Calculated properties

formula  space group  theory  shortest Nb–F bond length [Å]  shortest Ba–F bond length [Å]
BaNb2F11  Ibam, #72  r²SCAN  1.94  2.65